DFT results

We ran r²SCAN+rVV10//rev-vdW-DF2 on the elementary step *PF → *F + *P on Rh(111) (remark: not checked against measurements; the slab's lower magnetic state isn't used) and found that its reaction energy for separately adsorbed reactants and products is 0.44 eV.
We ran HSE06-D3(BJ)//r²SCAN+rVV10 on the reaction N-H* + Ru(EtCp)2 → N-Ru(EtCp)* + EtCpH (Ru(EtCp)2 = bis(ethylcyclopentadienyl)ruthenium) at a full inhibitor layer of butanoic acid (bound by nPrCOOH + NH2* → C4H7O2* + NH3; 4.3 per nm²), less one molecule per cell, on amorphous Si₃N₄ with 4.3 NH₂ and 4.3 NH per 100 Å² of surface (1.16 nm² cell) (remark: not checked against measurements; its edge-sharing tetrahedra may be unusually reactive; one patch of a glass that a learned potential made; the slab has a lower form) and found that its adsorbed-product state energy with respect to the isolated reactants is 2.16 eV.
When BOC(CF₃)(CHC(CF₃)(O))* → hfac* + B* on the Ir(111) surface (hfac: hexafluoroacetylacetonate) is calculated with rev-vdW-DF2 (remark: not checked against measurements), the reaction energy for separately adsorbed reactants and products is 0.96 eV.
When CH₂C(ads) → CHC(ads) + H(ads) on the Ru(101̄5) surface is calculated with optB88-vdW//rev-vdW-DF2 (remark: not checked against measurements), the reaction energy for separately adsorbed reactants and products is -0.47 eV.
When scission of a ring bond in cyclo[CCCHCHCHCH]*, yielding CHCHCHCHCC*, on Mo(111) is calculated with optB88-vdW//rev-vdW-DF2 (remark: not checked against measurements), the reaction energy for separately adsorbed reactants and products is -0.24 eV.
When the reaction O-H* + Ru(dmbd)(CO)3 → O-Ru(CO)3(dmbd·H)* (Ru(dmbd)(CO)3 = tricarbonyl(2,3-dimethylbutadiene)ruthenium) at a full inhibitor layer of (dimethylamino)trimethylsilane (bound by SiMe3(NMe2) + H* → SiC3H9* + C2H7N; 0.7 per nm²) on methylated a-SiO₂ slab modeling SiOCH, bearing 2.8 Si-CH₃ groups and 1.4 OH groups per nm² (1.45 nm² cell) is calculated with HSE06-D3(BJ)//r²SCAN+rVV10 (remark: not checked against measurements; one patch of a glass that a learned potential made; the slab may have a lower form), the adsorbed-product state energy with respect to the isolated reactants is 0.25 eV.
When the reaction imidazole → N2C3H3* + H* (by N-H scission) on amorphous HfO₂ with 6.7 OH per 100 Å² of surface (1.19 nm² cell) is calculated with optB88-vdW//r²SCAN+rVV10 (remark: not checked against measurements; one patch of a glass that a learned potential made), the adsorbed-product state energy with respect to the isolated reactants is -0.80 eV.
When the reaction MoO2Cl2 → MoOCl2* + O* at a full inhibitor layer of acetylacetone (enol) (bound by Hacac → C5H7O2* + ½ H2; 2.7 per nm²) on bare W(110) surface (1.48 nm² cell) is calculated with rev-vdW-DF2//r²SCAN+rVV10 (remark: not checked against measurements), the adsorbed-product state energy with respect to the isolated reactants is -2.46 eV.